Si migration along the Si⁰-Si²⁺-O path at the Si(110)/SiO2 interface (model D, entry 25, Si-Si bond length 2.35 Å, Si-O-Si bond angle 134°) by HSE06 (VASP, on a learned potential's structure) => formation energy relative to the atom in crystalline Si 2.60 eV, energy change in the hop 1.00 eV
As hopping along Si²⁺-O-Si⁴⁺ at a thick Si(001)/SiO2 interface, model F (across 25: Si-O-Si 159°) by PET-MAD (a learned potential) => formation energy relative to the atom in crystalline Si 4.01 eV, energy change in the hop 0.186 eV
S hopping along Si⁴⁺-Se(for O)-Si⁴⁺ in amorphous SiO2, model A (across 31: Si-O-Si 142°) by PET-MAD (a learned potential) => formation energy relative to the atom in crystalline Si -0.196 eV, energy change in the hop 0.0482 eV
boron diffusing along the Si²⁺–O–Si⁴⁺ bridge (across site 21, ∠Si–O–Si = 150°) in Si(001)/SiO2 interface model B by DFT-HSE06 => formation energy relative to the atom in crystalline Si 3.18 eV, energy change in the hop 0.340 eV, migration barrier 0.599 eV
Te diffusion hop along the As_O–Si⁴⁺–(CH2)_O path in a-SiO2 (model E, around site 31, ∠Si–O–Si = 120° and 120°) by DFT-HSE06 => formation energy relative to the atom in crystalline Si -1.74 eV, energy change in the hop 1.56 eV, migration barrier 3.54 eV
Si hopping along C(for Si²⁺)-O-Ge(for Si³⁺) at a Si(111)/SiO2 interface, model A (across 12: Si-O-Si 135°) by HSE06 (CP2K, on relaxed structures, test path: True) => formation energy relative to the atom in crystalline Si 0.882 eV, migration barrier 2.54 eV
aluminum moving along Si(I)–Si(I)–O at the interface between (110) silicon and SiO2 (model A, entry 61 with Si–Si distance of 2.31 Å and Si–O–Si angle of 150°) by PET-MAD (a learned potential) => formation energy relative to the atom in crystalline Si 1.65 eV, migration barrier 0.223 eV
Pb hopping along Si⁰-Sn(for Si³⁺)-O at a Si(110)/SiO2 interface, model A (entry 1: Si-Si 2.33 Å, Si-O-Si 125°) by PET-MAD (a learned potential) => formation energy relative to the atom in crystalline Si 1.74 eV, energy change in the hop -0.594 eV